Computed values

Task: estimate the SevenNet-l3i5+D3(BJ) (machine-learned potential) result for HfSiC2 (R3m) (-1.5% biaxial strain in the (0001) plane).
Answer: ΔE vs. the undeformed cell 6.566 meV atom⁻¹ and direction-averaged in-plane stress σ<sub>ip</sub> (positive for tension) -5.505 GPa

Task: estimate the DFT (PBEsol) result for a freestanding sheet of BiSb<sub>3</sub>Te<sub>6</sub> (biaxial in-plane strain ε = +2%).
Answer: ΔE vs. the undeformed cell 5.490 meV atom⁻¹ and average in-plane stress (tensile positive) 1.382 N/m

Task: estimate the PET-OMAD-S (machine-learned potential) result for a freestanding sheet of MoWS<sub>3</sub>Se (uniaxially strained in-plane by -1.6%, normal to a shortest lattice vector).
Answer: ΔE vs. the undeformed cell 2.851 meV atom⁻¹ and uniaxial stress (tension positive) -1.975 N/m

Task: estimate the PW91 result for niobium arsenide (NbAs) (I4<sub>1</sub>md) (biaxial ε<sub>∥</sub> = -2%, (110) plane).
Answer: ΔE vs. the undeformed cell 17.94 meV atom⁻¹ and direction-averaged in-plane stress σ<sub>ip</sub> (positive for tension) -8.337 GPa

Task: estimate the PET-OMat-S (machine-learned potential) result for A15 OsMo<sub>3</sub> (+2.4% biaxial (001) strain at constant perpendicular cell length).
Answer: ΔE vs. the undeformed cell 33.45 meV atom⁻¹ and direction-averaged in-plane stress σ<sub>ip</sub> (positive for tension) 13.71 GPa

Task: estimate the GFN1-xTB (tight binding) result for indium gallium nitride (InGa<sub>2</sub>N<sub>3</sub>) (Cm) (biaxial ε<sub>∥</sub> = -2%, (001) plane).
Answer: ΔE vs. the undeformed cell 5.303 meV atom⁻¹ and direction-averaged in-plane stress σ<sub>ip</sub> (positive for tension) -3.063 GPa

Task: estimate the PBE+D3(BJ) result for Ga<sub>4</sub>TeSe<sub>3</sub> (P2/m) (biaxial ε<sub>∥</sub> = +1.5%, (001) plane).
Answer: ΔE vs. the undeformed cell 3.273 meV atom⁻¹ and direction-averaged in-plane stress σ<sub>ip</sub> (positive for tension) 1.429 GPa

Task: estimate the MEAM (force field) result for Co5Cu (P-6m2) (+3% biaxial strain in the (0001) plane).
Answer: ΔE vs. the undeformed cell 19.52 meV atom⁻¹ and direction-averaged in-plane stress σ<sub>ip</sub> (positive for tension) 8.743 GPa

Task: estimate the DFT (PBEsol) result for intermetallic ZrNiAl (P-62m) (biaxial ε<sub>∥</sub> = -1.5%, (0001) plane) (remark: doubtful).
Answer: ΔE vs. the undeformed cell 0.661 meV atom⁻¹

Task: estimate the PBE+D3(BJ) result for zinc-blende CdTe (F-43m) (+2.4% uniaxial strain along [001]).
Answer: ΔE vs. the undeformed cell 1.116 meV atom⁻¹ and uniaxial stress (tension positive) 0.476 GPa

Task: estimate the MACE-MPA-0 (machine-learned potential) result for intermetallic RuCo (C2/m) (+2.25% uniaxial deformation along [010], cell otherwise fixed).
Answer: ΔE vs. the undeformed cell 7.756 meV atom⁻¹ and uniaxial stress (tension positive) 8.684 GPa

Task: estimate the PET-OMAD-S+D3(BJ) (machine-learned potential) result for barium hafnium zirconium oxide (Ba<sub>2</sub>HfZrO<sub>6</sub>) (Fm-3m) ([110] axis strained uniaxially by +1.5%).
Answer: ΔE vs. the undeformed cell 2.351 meV atom⁻¹ and uniaxial stress (tension positive) 3.513 GPa

Task: estimate the SevenNet-0 (machine-learned potential) result for zinc gallium aluminum oxide (Zn<sub>3</sub>GaAlO<sub>6</sub>) (R3m) ([0001] axis strained uniaxially by +1.5%).
Answer: ΔE vs. the undeformed cell 1.700 meV atom⁻¹ and uniaxial stress (tension positive) 3.255 GPa

Task: estimate the DFT (LDA) result for demicheleite-(Cl) (BiSCl) (biaxial ε<sub>∥</sub> = -1.5%, (001) plane).
Answer: ΔE vs. the undeformed cell 1.902 meV atom⁻¹ and direction-averaged in-plane stress σ<sub>ip</sub> (positive for tension) -0.861 GPa

Q: What does PET-OMat-S (machine-learned potential) give for fluorite-type CoSi<sub>2</sub> (Fm-3m) (biaxial ε<sub>∥</sub> = -3%, (001) plane)?
A: The ΔE vs. the undeformed cell is 17.35 meV atom⁻¹ and the direction-averaged in-plane stress σ<sub>ip</sub> (positive for tension) is -5.614 GPa.

Q: What does CHGNet 0.3.0 (machine-learned potential) give for Zr<sub>3</sub>CN<sub>2</sub> (Immm) (+2% uniaxial deformation along [001], cell otherwise fixed)?
A: The ΔE vs. the undeformed cell is 4.711 meV atom⁻¹ and the uniaxial stress (tension positive) is 5.756 GPa.